Calculated properties

According to DFT-PBEsol, a slab cut parallel to the (11-20) plane of Ba₂AuCu (thickness ~9 Å, Hg replacing the outermost Au atoms) has an average nearest-neighbour interatomic distance of 2.907 angstrom, a vertical height h between the lowest and highest atoms of 7.045 angstrom and a distance from a substituent to the closest unsubstituted atom of the slab of 2.594 angstrom. According to DFT-r2SCAN, the (001) face of MgGaAs (space group C2) (22.5 Å slab) has an average nearest-neighbour interatomic distance of 2.558 angstrom, a vertical distance between the film's topmost and bottommost nuclei of 19.62 angstrom and a minimum interatomic distance of 2.483 angstrom. According to DFT-r2SCAN, the (110) face of ZrCoNiZn (space group F-43m) (4.2 Å slab) has an average nearest-neighbour interatomic distance of 2.393 angstrom, a vertical distance between the film's topmost and bottommost nuclei of 2.360 angstrom and a minimum interatomic distance of 2.323 angstrom. At the HSE06+D3 level, a sheet of InGaSe2 (space group C2/m) (2 layers) shows an average nearest-neighbour interatomic distance of 2.511 angstrom, a vertical height h between the lowest and highest atoms of 13.68 angstrom and a mean interlayer d-spacing of 8.432 angstrom. At the DFT-r2SCAN level, the (101) surface of Sr2Pd (space group I4/mcm) (10.1 Å film) shows an average nearest-neighbour interatomic distance of 3.014 angstrom, a vertical distance between the film's topmost and bottommost nuclei of 8.592 angstrom and a minimum interatomic distance of 2.872 angstrom. At the DFT-HSE06 level, the (110) face of Ga₂SiS (space group I-42d) (9.8 Å slab) shows an average nearest-neighbour interatomic distance of 2.380 angstrom, a vertical distance between the film's topmost and bottommost nuclei of 8.731 angstrom and a minimum interatomic distance of 2.344 angstrom. According to r2SCAN+D3(BJ), a two-dimensional structure of ordered GaSe₀.₇₅S₀.₂₅ (space group Cm) (2 monolayers) has an average nearest-neighbour interatomic distance of 2.406 angstrom, a vertical height h between the lowest and highest atoms of 12.79 angstrom and a mean interlayer d-spacing of 7.996 angstrom. At the DFT-r2SCAN level, the (11-20) face of Mg₄Pt₂PdAg (space group R-3m) (11.2 Å slab) shows an average nearest-neighbour interatomic distance of 2.682 angstrom, a vertical distance between the film's topmost and bottommost nuclei of 9.246 angstrom and a minimum interatomic distance of 2.593 angstrom. At the DFT-r2SCAN level, the (010) face of CaPtSi (space group P2₁/c) (5.7 Å slab) shows an average nearest-neighbour interatomic distance of 2.516 angstrom, a vertical distance between the film's topmost and bottommost nuclei of 4.584 angstrom and a minimum interatomic distance of 2.285 angstrom. At the DFT-r2SCAN level, the (11-20) surface of BaPdCuGa (space group R3m) (8.7 Å film) shows an average nearest-neighbour interatomic distance of 2.656 angstrom, a vertical distance between the film's topmost and bottommost nuclei of 7.381 angstrom and a minimum interatomic distance of 2.465 angstrom. According to DFT-PBEsol, the (110) face of inverse Heusler Mn₂CoGe (space group F-43m) (4.0 Å slab) has an average nearest-neighbour interatomic distance of 2.455 angstrom, a vertical distance between the film's topmost and bottommost nuclei of 2.820 angstrom and a minimum interatomic distance of 2.422 angstrom. At the DFT-PBEsol level, the (11-20) face of Mn₄NiAuN₂ (space group P-6m2) (7.0 Å slab) shows an average nearest-neighbour interatomic distance of 2.038 angstrom, a vertical distance between the film's topmost and bottommost nuclei of 5.746 angstrom and a minimum interatomic distance of 1.852 angstrom. At the DFT-HSE06 level, the (100) face of Tl₂MnSnTe₄ (space group I-42m) (12.6 Å slab) (remark: not the ground state) shows an average nearest-neighbour interatomic distance of 2.960 angstrom, a vertical distance between the film's topmost and bottommost nuclei of 11.61 angstrom and a minimum interatomic distance of 2.740 angstrom. At the DFT-r2SCAN level, the (100) face of Cs₂NiBr₅ (space group I4mm) (11.3 Å slab) shows an average nearest-neighbour interatomic distance of 2.715 angstrom, a vertical distance between the film's topmost and bottommost nuclei of 10.87 angstrom and a minimum interatomic distance of 2.362 angstrom. According to DFT-r2SCAN, the (111) surface of Ti2Rh6B (space group Fm-3m) (13.5 Å film) has an average nearest-neighbour interatomic distance of 2.165 angstrom, a vertical distance between the film's topmost and bottommost nuclei of 11.28 angstrom and a minimum interatomic distance of 2.003 angstrom. According to DFT-r2SCAN, the (110) surface of Ti3AuAl2 (space group P4/mmm) (8.0 Å film) has an average nearest-neighbour interatomic distance of 2.787 angstrom, a vertical distance between the film's topmost and bottommost nuclei of 6.056 angstrom and a minimum interatomic distance of 2.783 angstrom. At the DFT-r2SCAN level, the (11-20) face of BaSrAg₂Zn₂ (space group P-3m1) (4.6 Å slab) shows an average nearest-neighbour interatomic distance of 2.869 angstrom, a vertical distance between the film's topmost and bottommost nuclei of 2.515 angstrom and a minimum interatomic distance of 2.638 angstrom. At the DFT-r2SCAN level, the (110) face of V₄MoPt₅ (space group P4/mmm) (7.6 Å slab) shows an average nearest-neighbour interatomic distance of 2.594 angstrom, a vertical distance between the film's topmost and bottommost nuclei of 5.620 angstrom and a minimum interatomic distance of 2.512 angstrom. At the DFT-PBEsol level, a slab cut parallel to the (001) plane of RbAgS₃ (~10 Å thick, indexed on the ordered crystal's axes, outermost S replaced by Te) shows an average nearest-neighbour interatomic distance of 2.444 angstrom, a vertical height h between the lowest and highest atoms of 10.36 angstrom and a distance from a substituent to the closest unsubstituted atom of the slab of 2.439 angstrom. At the DFT-r2SCAN level, the (100) face of HfRuSi (space group Pnma) (15.9 Å slab) shows an average nearest-neighbour interatomic distance of 2.525 angstrom, a vertical distance between the film's topmost and bottommost nuclei of 15.66 angstrom and a minimum interatomic distance of 2.377 angstrom. At the DFT-r2SCAN level, Na₂TaNbO₆ (space group R3) (remark: doubtful: two programs disagree under PBEsol) shows an average nearest-neighbour interatomic distance of 2.005 angstrom. At the DFT-r2SCAN level, the (101) face of LaPd₄Sn₂ (space group I4/mcm) (11.7 Å slab) shows an average nearest-neighbour interatomic distance of 2.697 angstrom, a vertical distance between the film's topmost and bottommost nuclei of 10.97 angstrom and a minimum interatomic distance of 2.610 angstrom. According to DFT-r2SCAN, the (111) face of L12 TiAl₃ (space group Pm-3m) (11.4 Å slab) has an average nearest-neighbour interatomic distance of 2.731 angstrom, a vertical distance between the film's topmost and bottommost nuclei of 9.495 angstrom and a minimum interatomic distance of 2.670 angstrom. At the DFT-r2SCAN level, the (10-10) surface of AuCoS2 (space group R-3m) (9.6 Å film) shows an average nearest-neighbour interatomic distance of 2.214 angstrom, a vertical distance between the film's topmost and bottommost nuclei of 8.769 angstrom and a minimum interatomic distance of 2.067 angstrom.